## low-density a-InGaZnO4 (ρ = 5.53 g/cm³), O atom (bonded to 1 In and 2 Ga; 3.51 Å from the defect) at interstitial H (charge -1; as a hydroxyl; nearest metals Ga at 2.3 Å, Ga at 2.4 Å, Ga at 3.0 Å, Ga at 3.0 Å and Ga at 3.1 Å)
r²SCAN results
remark: such values missed their lab check; a learned potential made the glass; metals trap two of the electrons, and in HSE06 such forms are almost never as stable as charge +1; includes a lasting rearrangement of the glass
nuclear quadrupole coupling constant C_Q of ¹⁷O: -3.55 MHz
EFG tensor asymmetry: 0.81

## short-circuited Ag/KNbO3/Ag heterostructure (tetragonal P4mm film, all layers (001)-oriented), 16 cation planes thick, ending in NbO2 below and KO above, fcc Ag strained to fit the film, abrupt single-domain model, polarized toward the top interface, planes counted from the interface that the polarization points away from
r2SCAN+rVV10 results
remark: not checked against measurements
cation ⟨q_Bader⟩ in cation layer 13: 2.83 e
cation ⟨q_Bader⟩ in cation layer 14: 0.84 e
cation ⟨q_Bader⟩ in cation layer 15: 2.80 e
cation ⟨q_Bader⟩ in cation layer 16: 0.82 e

## HF adsorbed on Si-terminated Mo5Si3(110)
rev-vdW-DF2 results
remark: this method missed its lab check
surface binding energy of the adsorbate, Eb (negative if bound): -0.21 eV

## α-alumina (space group R-3c), C_O defect, charge state -1, 1 unpaired electron, free-carrier scattering neglected, defect concentration 1×10²⁰ cm⁻³, directionally averaged
HSE06 (partly with r2SCAN force constants) + T-matrix and Boltzmann transport results
remark: the same calculation in r2SCAN missed its lab check on dopants that give free carriers; the defect's scattering is probably a little low; leaves out scattering by the defect's spin or reorientation
lattice thermal conductivity (T = 300 K, boundary mean free path Λb = 20 nm): 11.9 W/mK
lattice thermal conductivity (T = 300 K, boundary mean free path Λb = 100 nm): 19.9 W/mK
lattice thermal conductivity (T = 300 K, boundary mean free path Λb = 1000 nm): 29.4 W/mK

## molybdenite (molybdenum disulfide) (space group P6_3/mmc), C_S defect, 2H polytype, at the measured lattice, charge 0, C3v symmetry, atom: the defect's C, with 3 Mo as neighbours
r²SCAN results
single-atom spring constant k_max along the stiffest direction with all other atoms clamped: 16.2 eV/Å²
on-site force constant along the intermediate principal axis (all other atoms fixed): 15.7 eV/Å²
on-site IFC (softest axis, other atoms fixed): 14.3 eV/Å²

## gas-phase reaction NiI2 + NH3 → NiI(NH2) + HI
CCSD(T)//PBE0-D3(BJ) results
remark: not checked against measurements; the saddle lies below the separated products; the program warned about an electronic state; the barrier from the reactants' complex may be much higher
enthalpy of activation, ΔH‡, at T = 298 K for a single step, with separated reactants as the zero of enthalpy: 62.5 kJ/mol

## surface reaction Ta(CH3O)3N(ads) → Ta(CH3O)3(ads) + N(ads) on ε-TaN(10-11) with N termination
optB88-vdW//rev-vdW-DF2 results
remark: the same calculation in rev-vdW-DF2 missed its lab check; the saddle is mainly another motion than the bond's breaking
activation energy from the adsorbed reactant: 1.89 eV

## wurtzite gallium nitride (space group P6_3mc), N_i–N_i complex, charge +2, Cs symmetry, local vibrational mode: the 3rd highest of 8 found about its light atoms, mainly a stretch of N-N
r²SCAN results
remark: the defect has a further local mode, which wasn't calculated
harmonic wavenumber: 1129 cm⁻¹
harmonic wavenumber ν̃ with both of the defect's nitrogen-14 atoms replaced by nitrogen-15: 1109 cm⁻¹
harmonic LVM frequency (¹⁵N instead of ¹⁴N on one atom 1.36 Å away from the defect nitrogen): 1115 cm⁻¹

## polar orthorhombic (Pca21) ZrO2 with Ba on 6.25% of the cation sites and compensating vacancies on 3.12% of the O sites, one Zr30Ba2O62 quasi-random supercell as a single-domain (111) film, equibiaxial strain of +2%, Voigt axes set with 1 on the long axis and 3 on the polarization vector counted from the fluorite structure
GGA-PBEsol results
remark: not checked against measurements; the polar phase is strongly distorted
elastic stiffness C44: 66 GPa
elastic stiffness C55: 43 GPa
elastic stiffness C66: 40 GPa

## methylated amorphous SiO2 with 2.8 Si-CH3/nm² and 1.4 OH/nm² (model of SiOCH), reaction OH* + HCOOH → O2CH* + H2O, in-plane cell area 1.45 nm², pressure of the gas 10 Pa
transition-state theory on r2SCAN+rVV10 results
remark: not checked against measurements; one patch of a glass that a learned potential made; the slab may have a lower form
Arrhenius activation energy for desorption of the gaseous product at 250 °C: 0.27 eV
base-10 logarithm of the Arrhenius A factor for release of the gaseous product from the surface, in s⁻¹, at 250 °C: 14.9
log10 of the desorption rate constant of the gaseous product in s⁻¹ at 250 °C: 12.2

## near-interface trivalent silicon (two Si back bonds, one O back bond), HfO2/SiO2 bilayer on Si(001), 0.6 Å into the Si from interface 1, the upper (001) face of Si against SiO2, total charge 0, reaction: Si• + H2S → Si-SH + H
LC-ωPBE results
remark: one path at one site in one model; the released atom ends up bonded, not free; not checked against measurements
initial-state energy relative to the isolated neutral dangling bond and gas-phase H2S: 0.98 eV
energy of the reaction-path end point relative to the neutral dangling bond and H2S at infinite separation: -0.13 eV

## h-BN-like GaN with 12.5% Sc substitution on the cation sublattice, layers constrained to be planar, cell and ions relaxed to zero stress, single Ga42Sc6N48 SQS cell
GGA-PBEsol results
remark: not checked against measurements
total energy difference with respect to the wurtzite phase: 352.4 meV per formula unit

## diamond cubic Si (space group Fd-3m), Pb on Si's site
r2SCAN with HSE06 band edges results
only thermodynamically stable charge state: 0.00 e

## Al(CH3)3 on a clean Ru(10-10) slab, associative (non-dissociative) adsorption at 1.09 nm⁻²
vdW-DF2 results
remark: the same calculation in r2SCAN+rVV10 missed its lab check; partly dissociated, with a bond stretched by over 18%; counts from the monomer, though the vapour can be largely dimers; at best metastable, as a reacted form is lower in r2SCAN+rVV10
adsorption energy, negative when adsorption is favourable: -1.36 eV

## gas-phase dissociative electron attachment e⁻ + InEt2Cl → InEt2 + Cl⁻
PBE0-D3(BJ)//ωB97X-D3(BJ) results
remark: not checked against measurements
Eth (thermochemical, 0 K): 0.78 eV

## wurtzite aluminum nitride, O_i defect, q = -2
r²SCAN results
oxygen–aluminum separation for the 4th to 6th closest neighbouring aluminum atoms: 2.44 angstrom
O–Al stretching force constant for the 4th to 6th nearest Al atoms: -3.2 eV/Å²

## HCOOH(ads) → COOH(ads) + H(ads) on Rh(111) at a CO precoverage of 6.0 nm⁻², A = 1.01 nm²
harmonic transition-state theory on rev-vdW-DF2 results
remark: this method missed its lab check on clean surfaces' barriers; any barrier to entering the layer is left out
log₁₀ of the reaction probability per gas-surface collision at 300 °C, without blocking by the layer: -0.4

## defect associate of a vacant Al site and O replacing N at the 180° (10-10) domain boundary in wurtzite-type AlN, inversion domain boundary of zigzag IDB* type, charge state -2, defect occupying (0.333, 0.667, 0) and (-0.333, 0.333, 0) in paraelectric-cell coordinates, wall area per defect 93 Å², wall advancing as a flat plane
PBEsol on r2SCAN+rVV10 geometries results
remark: not checked against measurements
clean-wall barrier for an equal wall area: 2.868 eV

## polar orthorhombic (Pca21) Hf0.5Zr0.5O2 with Gd on 6.25% of the cation sites and compensating vacancies on 1.56% of the O sites, clamped to the polar phase's (111) plane at +3% biaxial strain, in its own lowest orientation, one quasi-random Hf15Zr15Gd2O63 cell
r2SCAN+rVV10 results
effective CN of Gd: 6.5
average bond length of Gd: 2.320 angstrom
effective CN of Hf: 6.5
average bond length of Hf: 2.141 angstrom
effective CN of Zr: 6.3
average bond length of Zr: 2.146 angstrom

## amorphous TiO2 with 4.1 OH/nm², bis(ethylcyclopentadienyl)ruthenium adsorbed on a full inhibitor layer of (dimethylamino)trimethylsilane (bound by SiMe3(NMe2) + H* → SiC3H9* + C2H7N; 3.4 per nm²), in-plane cell area 1.46 nm², pressure of the gas 10 Pa
transition-state theory on rev-vdW-DF2//r2SCAN+rVV10 results
remark: not checked against measurements; one patch of a glass that a learned potential made; with estimated vibrations
log10 θeq of the intact molecule at 250 °C, neglecting reactions: -8.9

## HN(CH3)2 adsorbed on the Si-terminated TaSi2(10-12) surface
r2SCAN+rVV10//rev-vdW-DF2 results
remark: the same calculation in rev-vdW-DF2 missed its lab check on binding energies
ΔG of adsorption at 200 °C and a pressure of 10 Pa, harmonic adsorbate model: -0.01 eV
ΔG of adsorption at 300 °C and a pressure of 10 Pa, harmonic adsorbate model: 0.24 eV
ΔG of adsorption at 400 °C and a pressure of 10 Pa, harmonic adsorbate model: 0.48 eV

## gas-phase EI fragmentation pathway WCl4Br + e⁻ → WCl3Br + Cl⁺ + 2e⁻
B2GP-PLYP-D3(BJ)//ωB97X-D3(BJ) results
remark: not checked against measurements
Eth (thermochemical, 0 K): 15.76 eV

## wurtzite beryllium oxide, Cu_Be defect
r²SCAN results
remark: this charge state isn't settled
minimum Cu–O interatomic distance in charge state +2: 1.81 angstrom
Cu off-site displacement, q = +2: 0.29 angstrom

## cubic NiAl (nickel monoaluminide) (space group Pm-3m), free-standing 0.43 nm thick (100) film, 3 atomic layers, Al-terminated on both sides, T = 300 K, transport along [010]
PBEsol on rescaled r2SCAN geometries results
remark: not checked against measurements
ballistic conductance per unit width at E − EF = -0.2 eV: 7.27 G₀/nm
ballistic conductance per unit width at E − EF = -0.1 eV: 7.94 G₀/nm
ballistic conductance per unit width at E − EF = +0.1 eV: 8.58 G₀/nm
ballistic conductance per unit width at E − EF = +0.2 eV: 8.77 G₀/nm

## Hacac adsorbed on Co/Si-terminated CoSi(100), Hacac: acetylacetone (enol)
r2SCAN+rVV10//rev-vdW-DF2 results
remark: the same calculation in rev-vdW-DF2 missed its lab check; the slab's lower magnetic state isn't used
surface binding energy of the adsorbate, Eb (negative if bound): -1.86 eV
formation energy E_f with respect to gaseous CH4, H2O and H2: 4.16 eV

## the gas-phase dissociative electron attachment e⁻ + Mg(OEt) → Mg + OEt⁻
ωB97M-V//ωB97X-D3(BJ) results
remark: not checked against measurements
Eth (thermochemical, 0 K): 0.65 eV

## 4H-silicon carbide, Fe_Si defect, 4H polytype, charge 0, spin 2, on the hexagonal site of Si, about Cs symmetry, nucleus: Si with 4 C at 1.86 to 1.89 Å, 3.09 Å from the atom with the most spin, the lower in isotropic coupling's size of 2 such
DD-PBE0 on HSE06 geometries results
remark: the isotropic part lacks core polarization
isotropic ²⁹Si hyperfine parameter A_iso: -3.83 MHz
anisotropic part b of the silicon-29 hyperfine interaction (where A∥ = a + 2b): -0.93 MHz

## zinc-blende aluminum arsenide, Ge_Al defect, N_defect = 1e20 cm^-3, charge state +1, free-carrier scattering omitted
r2SCAN + T-matrix and Boltzmann transport results
remark: this method missed its lab check on dopants that give free carriers
⟨τph-def⁻¹⟩ at 0.5 THz (mass difference only): 0.0060 ns⁻¹
⟨τph-def⁻¹⟩ at 1 THz (mass difference only): 0.12 ns⁻¹
⟨τph-def⁻¹⟩ at 1.5 THz (mass difference only): 0.87 ns⁻¹
⟨τph-def⁻¹⟩ at 2 THz (mass difference only): 5.6 ns⁻¹
⟨τph-def⁻¹⟩ at 3 THz (mass difference only): 26 ns⁻¹
⟨τph-def⁻¹⟩ at 4 THz (mass difference only): 15 ns⁻¹

## cubic Pd3Bi2S2 (space group I2_13), relaxed using the r2SCAN functional
LAK + Boltzmann transport with a constant mean free path results
remark: the same calculation in r2SCAN missed its lab check
ordinary low-field Hall coefficient RH at 295 K (negative for electrons): 4.56 ×10⁻¹⁰ m³/C

## the gas-phase reaction CuF2 → CuF + F
a collision-limit estimate on r2SCAN-D4//PBE0-D3(BJ) results
remark: not checked against measurements; the program warned about an electronic state
log10 of an upper bound on the high-pressure rate constant in s⁻¹ at 200 °C: -26.0
log10 of an upper bound on the high-pressure rate constant in s⁻¹ at 300 °C: -18.5
log10 of an upper bound on the high-pressure rate constant in s⁻¹ at 400 °C: -13.3

## a-Si3N4 (NH2 areal density = 4.3 nm⁻², NH areal density = 4.3 nm⁻²), etch step (*N)2SiF2 + HCl(g) → (*N)SiClF2 + *NH (HCl breaking the Si-N back bond; once the site has reacted with 1 HF), at the silicon atom that originally has 1.59 and 1.61 Å Si-F bonds and 1.73 and 1.75 Å Si-N bonds, losing the 1.73 Å bond, 1.16 nm² per cell
r2SCAN+rVV10 results
remark: one patch of a glass that a learned potential made; one site of one small amorphous model; the surface is metastable, as it has a lower form
zero-point energy correction to the barrier relative to the adsorbed reactant: 0.08 eV
ΔZPE (separated reactants → TS): 0.14 eV
zero-point vibrational energy (ZPVE) correction to the pre-reaction adsorption energy: 0.05 eV

## SiO2 on 4H-SiC(11-20), O atom (bonded to 2 Si at 1.61 Å with an angle of 126°; 5.4 Å into the amorphous SiO2 from the interface) in a stack
HSE results
remark: one small model of the interface
net charge on O from ground-state IAO population analysis: -0.92 e